DFT results

[r²SCAN-D4//ωB97X-D3(BJ)] gas-phase dissociation WO2Et2 → WO2Et + C2H5 (remark: not checked against measurements): bond dissociation energy at 0 K = 3.03 eV
[r²SCAN-D4//ωB97X-D3(BJ)] the gas-phase dissociation HfF(NH3) → Hf(NH3) + F (remark: not checked against measurements): bond dissociation energy at 0 K = 7.18 eV